Calculated properties

Task: estimate the r²SCAN result for the (011) face of Ir2Mg2Ge (Immm) (Ge termination above Ir and, on the other side, Ir termination above Mg).
Answer: surface energy averaged over both terminations 1.70 J m-2 and mean direction-averaged surface stress (tensile positive) 0.9 N/m

Task: estimate the HSE result for the Mg_Hf–Sr_Hf complex in monoclinic hafnium dioxide (P21/c) (remark: the host may rearrange around Mg_Hf–Sr_Hf(+1); a lower state of Mg_Hf–Sr_Hf(+1) may be missing; the host may rearrange around Mg_Hf–Sr_Hf(0)).
Answer: charge-state transition level (0/+) referenced to the VBM 0.69 eV and charge-state transition level (0/+) under the CBM 5.00 eV

Task: estimate the r2SCAN with HSE06 band edges result for Zr_Y in monoclinic yttrium(III) oxide (site 4i at 0.47 0 0.19, in the growth that favours it most) (remark: further charges may be stable).
Answer: formation energy (charge +1, Fermi level at VBM) -4.10 eV, formation energy (charge 0, Fermi level at VBM) 0.52 eV and formation energy (charge -1, Fermi level at VBM) 6.28 eV

Task: estimate the DD-RSH-CAM result for La_Sr in RhSr2SbO6 (P21/c).
Answer: charge-state transition level (0/+) referenced to the VBM 2.89 eV and charge-state transition level (0/+) under the CBM 0.10 eV